Simulation summary

r2SCAN+rVV10 run on KSnH (space group P21/m) finished: conduction-band effective mass = 0.17 m₀
DFT-r2SCAN run on Sr2Ni3PtGe4 (space group P-4m2, #115) finished: avg. Bader charge (Sr) = 1.37 e, avg. Bader charge (Ni) = -0.34 e, avg. Bader charge (Pt) = -1.03 e, avg. Bader charge (Ge) = -0.17 e
DFT-r2SCAN run on La2Mg3Ag (space group Pmm2) finished: volume = 27.1 Å³ per atom
DFT-r2SCAN run on Ir3InGa2 (space group P4/mmm, #123) finished: ħω_p = 5.70 eV, rms electron group velocity at E_F = 7.89 ×10⁵ m/s, ρ·λ = 13.2 ×10⁻¹⁶ Ω m², minimum plasma frequency = 5.51 eV, maximum Drude plasma frequency = 6.07 eV, ρλ product along the best axis = 9.94 ×10⁻¹⁶ Ω m²
r2SCAN+U run on Sn2MoO6 (space group P321, #150) finished: hole eff. mass (ab plane) = 8.6 m₀, hole effective mass along [001] = 24 m₀
DFT-r2SCAN run on KTl(SeH)2 (space group I4/m, #87) finished: H–Se nearest-neighbor distance = 1.48 Å, Tl–Se nearest-neighbor distance = 3.28 Å, K–Se nearest-neighbor distance = 3.38 Å
DFT-r2SCAN run on Sr2PdAg3Ga4 (space group P-4m2, #115) finished: absorptive part of the interband relative permittivity at 3 eV = 3.8, absorptive part of the interband relative permittivity at 5 eV = 4.8
DFT-r2SCAN run on Ca4Au3Bi (space group I4/mmm, #139) finished: occupation n_5d per Au atom = 9.9, occupied Au 5d band center relative to the Fermi level = -4.54 eV, occupation n_6s per Bi atom = 1.8, occupied Bi 6s band center relative to the Fermi level = -11.09 eV, occupation n_6p per Bi atom = 4.7, occupied Bi 6p band center relative to the Fermi level = -2.33 eV
r2SCAN+U run on Sr2UVO6 (space group P21/c, #14) finished: conduction-band effective mass along b = 3.8 m₀, conduction-band effective mass along a = 3.9 m₀
DFT-r2SCAN run on YIrAl5 (space group P4/mmm) finished: ħω_p = 4.71 eV, rms electron group velocity at E_F = 8.13 ×10⁵ m/s, ρ·λ = 18.7 ×10⁻¹⁶ Ω m², minimum plasma frequency = 3.33 eV, maximum Drude plasma frequency = 5.27 eV, ρλ product along the best axis = 15.1 ×10⁻¹⁶ Ω m²
DFT-r2SCAN run on SrMgAu2Ga (space group I-4m2) finished: reflectance at 450 nm = 58 %, reflectance at 550 nm = 73 %, reflectance at 633 nm = 79 %, reflectance at 650 nm = 79 %
r2SCAN+U run on CaV2O4 (space group Fddd) finished: unsigned quadrupole coupling constant (QCC) of V = 9.14 MHz, highest V NQR frequency = 1.93 MHz, principal EFG component V_zz at the O site = -3.47 ×10²¹ V/m², EFG asymmetry (O) = 0.14, unsigned quadrupole coupling constant (QCC) of O = 2.15 MHz, highest O NQR frequency = 0.642 MHz
r2SCAN with spin–orbit coupling run on Ba3CoScO6 (space group R-3c, #167) finished: spin-splitting energy ΔE (VB) = 0.00 meV, linear-in-k valence-band spin-splitting parameter = 0.00 eV Å, conduction-band spin splitting Δ_c = 0.00 meV, CB spin-splitting coefficient α = 0.00 eV Å
DFT-r2SCAN run on Hg2Ru2O7 (space group Fd-3m) finished: Ru–O nearest-neighbor distance = 1.93 Å, Hg–O nearest-neighbor distance = 2.21 Å
DFT-r2SCAN run on RbAg2HfF8 (space group C2/m) finished: principal EFG component V_zz at the Hf site = -6.86 ×10²¹ V/m², EFG asymmetry (Hf) = 0.45, unsigned quadrupole coupling constant (QCC) of Hf = 559 MHz, highest Hf NQR frequency = 117 MHz
r2SCAN+U+rVV10 run on NaFeI4 (space group I-4, #82) finished: mean local plus induced spin moment per Fe atom = 5 Bohr magnetons
DFT-r2SCAN run on ScPd3Sn2 (space group Cmmm, #65) finished: ħω_p = 4.24 eV, rms electron group velocity at E_F = 5.54 ×10⁵ m/s, ρ·λ = 16.9 ×10⁻¹⁶ Ω m², minimum plasma frequency = 3.31 eV, maximum Drude plasma frequency = 4.77 eV, ρλ product along the best axis = 13.2 ×10⁻¹⁶ Ω m²
r2SCAN+rVV10 run on NaLiGeSe3 (space group Cmcm, #63) finished: volume = 23.3 Å³ per atom
r2SCAN+rVV10 run on BiF4 (space group I4/mmm, #139) finished: occupation n_6s per Bi atom = 1.5, normalized first moment of the occupied Bi 6s projected density of states about the VBM = -8.14 eV, occupation n_6p per Bi atom = 0.9, normalized first moment of the occupied Bi 6p projected density of states about the VBM = -4.47 eV, occupation n_2p per F atom = 5.5, normalized first moment of the occupied F 2p projected density of states about the VBM = -2.66 eV
DFT-r2SCAN run on Y4Ni4Bi3Sb5 (space group P-4m2, #115) finished: average volume of yttrium atoms by Bader partitioning = 16.4 Å^3, average volume of nickel atoms by Bader partitioning = 14.8 Å^3, average volume of bismuth atoms by Bader partitioning = 32.6 Å^3, average volume of antimony atoms by Bader partitioning = 29.0 Å^3
DFT-r2SCAN run on La2RhIrGe4 (space group Amm2, #38) (remark: metallic, and in good metals electrons carry most of the heat) finished: B/G = 2.52, longitudinal sound velocity = 4.42 km s⁻¹, sound velocity v_T (shear mode) = 2.25 km s⁻¹, average speed of sound = 2.52 km s⁻¹, θ_D = 273 K, minimum lattice thermal conductivity κ_min = 0.66 W m-1 K-1
r2SCAN+U run on CuCrO3 (space group P-1, #2) finished: energy separation between the spin-up and spin-down valence band maxima = 0.64 eV, opposite-spin conduction band edge above the CBM = 1.99 eV
DFT-r2SCAN run on Zr6RuPt (space group I4/mmm, #139) finished: bulk modulus B_0 = 122 GPa
DFT-r2SCAN run on RbSb(AsO4)2 (space group P-3, #147) finished: conduction-band effective mass = 0.64 m₀
DFT-HSE06 run on C8H4N2S2 (space group P21/c) finished: calculated E_g^dir = 3.73 eV, calculated energy gap including spin-orbit interaction = 3.72 eV
DFT-r2SCAN run on HfTiAuN (space group Cmcm, #63) finished: shear modulus = 87.0 GPa, Young's modulus = 227 GPa, Poisson's ratio ν = 0.31, calculated density = 12.6 g/cm3, bulk modulus = 194 GPa, universal elastic anisotropy index = 0.95
r2SCAN+rVV10 run on Cs2PdCl2F2 (space group Cmmm, #65) finished: energy above the hull (EAH) = 2 meV/atom, atomization energy per atom = 3.54 eV per atom, calculated density = 4.21 g/cm3
DFT-r2SCAN run on Sr2NiSbN (space group P4/mmm, #123) finished: C11 = 106 GPa, C12 = 31.6 GPa, C13 = 28.9 GPa, C33 = 241 GPa, C44 = 30.9 GPa, C66 = 33.2 GPa
DFT-r2SCAN run on SrCuAgGe2 (space group I-4m2, #119) finished: principal EFG component V_zz at the Sr site = 1.22 ×10²¹ V/m², EFG asymmetry (Sr) = 0.00, unsigned quadrupole coupling constant (QCC) of Sr = 8.98 MHz, highest Sr NQR frequency = 1.50 MHz, principal EFG component V_zz at the Cu site = -0.11 ×10²¹ V/m², EFG asymmetry (Cu) = 0.00
r2SCAN+U run on (H3O)K2UO2(C2O4)2(HSeO3)·H2O (space group P-1) finished: average volume of potassium atoms by Bader partitioning = 20.4 Å^3, average volume of uranium atoms by Bader partitioning = 14.5 Å^3, average volume of hydrogen atoms by Bader partitioning = 1.5 Å^3, average volume of carbon atoms by Bader partitioning = 5.2 Å^3, average volume of oxygen atoms by Bader partitioning = 17.9 Å^3, average volume of selenium atoms by Bader partitioning = 17.6 Å^3
DFT-r2SCAN run on YScZn3 (space group C2/m, #12) finished: hyperbolic window width = 0.00 eV, average imaginary part of the interband relative permittivity (800–2500 nm) = 48
DFT-r2SCAN run on Sr3Cu2O7 (space group I4/mmm) finished: occupation n_3d per Cu atom = 8.8, occupied Cu 3d band center relative to the Fermi level = -3.75 eV, occupation n_2p per O atom = 5.1, occupied O 2p band center relative to the Fermi level = -1.97 eV